First-principles data

[SevenNet-0 (machine-learned potential)] Cu2ZnHfS4 (P-42m): bulk modulus B = 71 GPa